First-principles data

When ordered In0.8Ga0.2P0.8Sb0.2 (Imm2) is calculated with PBEsol, the ΔHf is -0.2 eV atom⁻¹.

We ran mBEEF on MgSr2S3 (P-3m1) and found that its volume is 24 Å^3/atom.